DFT results

Pt-Ni-Ag-Cu compound Pt2NiAg2Cu7 (Pmmm), under 16 GPa by PW91 (remark: doubtful: the average over energy may be far from the value at the Fermi level itself, and can even change the other way) -> mean density of states in a window of roughly ±0.4 eV centred on E_F 0.434 states/eV per atom
ZrCrN2Cl (F222), constrained to the VZrN2Cl lattice by vdW-DF-C09 (remark: doubtful) -> mean density of states in a window of roughly ±0.4 eV centred on E_F 0.518 states/eV per atom
Al2Zn3Ge3N8 (Cmm2), under 5 GPa by PBEsol (remark: doubtful) -> mean density of states in a window of roughly ±0.4 eV centred on E_F 0.024 states/eV per atom
tungsten molybdenum vanadium sulfide WMo2VS8 (P3m1) by PBE+D3(BJ) -> mean density of states in a window of roughly ±0.4 eV centred on E_F 0.156 states/eV per atom, spin polarisation in the vicinity of the Fermi level -22.01 %, maximum atom-resolved spin moment 0.697 Bohr magnetons
Ca-Pt-Al compound CaPt2Al9 (P6/mmm), biaxially strained by -2% in the (0001) plane by PBE -> mean density of states in a window of roughly ±0.4 eV centred on E_F 0.301 states/eV per atom, elastic strain energy 9.985 meV atom⁻¹, mean in-plane normal stress in the tension-positive convention -4.306 GPa
manganese iron germanide MnFe3Ge8 (C222), -2% axial strain in the [010] direction by LDA -> mean density of states in a window of roughly ±0.4 eV centred on E_F 0.610 states/eV per atom, spin polarisation in the vicinity of the Fermi level -22.36 %, maximum atom-resolved spin moment 1.104 Bohr magnetons, elastic strain energy 4.447 meV atom⁻¹, applied uniaxial stress (σ > 0 for tension) -5.278 GPa
Co-Ni-Cu-Al compound CoNiCuAl3 (Pm), -2.25% (010) biaxial strain, out-of-plane dimension fixed by PBE -> mean density of states in a window of roughly ±0.4 eV centred on E_F 0.374 states/eV per atom, spin polarisation in the vicinity of the Fermi level -6.24 %, maximum atom-resolved spin moment 0.563 Bohr magnetons
Ti-Nb-Co compound Ti3NbCo8 (P-4m2) by PBE -> mean density of states in a window of roughly ±0.4 eV centred on E_F 1.412 states/eV per atom
Y-Ni-Ga-Al compound Y2Ni8GaAl (Cmmm), +1% (010) biaxial strain, out-of-plane dimension fixed by LDA -> mean density of states in a window of roughly ±0.4 eV centred on E_F 0.671 states/eV per atom
WReS2Se2 (Pm), +3% biaxial strain in the (001) plane by LDA -> mean density of states in a window of roughly ±0.4 eV centred on E_F 0.419 states/eV per atom, elastic strain energy 17.44 meV atom⁻¹, mean in-plane normal stress in the tension-positive convention 5.113 GPa
molybdenum titanium sulfide MoTiS4 (P-3m1), biaxially strained by +3% in the (0001) plane by PBE+D3(BJ) (remark: doubtful: the average over energy may be far from the value at the Fermi level itself, and can even change the other way) -> mean density of states in a window of roughly ±0.4 eV centred on E_F 0.243 states/eV per atom
B2NSb (Amm2) by LDA -> mean density of states in a window of roughly ±0.4 eV centred on E_F 0.225 states/eV per atom
niobium tungsten telluride NbWTe4 (Pmn2_1) by PBE -> mean density of states in a window of roughly ±0.4 eV centred on E_F 0.368 states/eV per atom
iron titanium oxide Fe2TiO4 (Fd-3m) by r2SCAN -> mean density of states in a window of roughly ±0.4 eV centred on E_F 0.433 states/eV per atom, spin polarisation in the vicinity of the Fermi level -100 %, maximum atom-resolved spin moment 3.643 Bohr magnetons [observed: Fe2TiO4 (phase not stated): ordered moment = 4.2 μB (for Fe, 4.2 K)]
Ru11Rh (Amm2), -2.4% biaxial strain in the (010) plane by PBEsol -> mean density of states in a window of roughly ±0.4 eV centred on E_F 0.781 states/eV per atom, elastic strain energy 36.06 meV atom⁻¹, mean in-plane normal stress in the tension-positive convention -18.65 GPa
molybdenum lead sulfide Mo6PbS8 (R-3) by MS2 (remark: doubtful: the average over energy may be far from the value at the Fermi level itself, and can even change the other way) -> mean density of states in a window of roughly ±0.4 eV centred on E_F 0.498 states/eV per atom